DFT results

| Formula | System | Functional | Remark | Result |
|---|---|---|---|---|
| initially clean diamond(100)-(2×1) with symmetric dimers after adsorption of 19.8 H atoms per nm² | surface area of 1.01 nm² per cell | r2SCAN+rVV10 | a rebuilt layer, which a real surface needn't reach; from a provisional projection; r2SCAN+rVV10's magnetism here may be an artefact | back-bond strength as mean ICOHP before modification, C–C bonds that stay intact at surface C bonding to 1 added H -12.84 eV; mean ICOHP of the intact C–C back bonds after modification, for surface C bonded to 1 added H -10.15 eV |
| 4H-SiC(0001), with one H on each top Si atom, after adsorbing 4.1 HCl per nm² | 0.98 nm² cell | r2SCAN+rVV10 | a rebuilt layer, which a real surface needn't reach; from a provisional projection; on the hexagonally stacked one of this polytype's two terraces | mean ICOHP of the intact Si–C back bonds before modification, for surface Si bonded to 1 Cl of the added atoms -7.02 eV; ICOHP_avg,after of retained Si–C back bonds for surface Si coordinated by 1 added Cl -7.28 eV |